Computed values

Task: estimate the r²SCAN+rVV10 result for isolated Pt_ad on Al(111) (biaxial tension, ε = 1.5%).
Answer: shortest adatom–Al bond length at the saddle point of the hop with the lowest activation energy 2.33 Å, height above the topmost atom of the clean surface at the saddle point of the lowest-barrier hop 1.43 Å, Bader charge at the saddle point for the most favorable hop -2.16 e and magnitude of the adatom's Hirshfeld magnetic moment (spin only) at the easiest hop's transition state 0.00 Bohr magnetons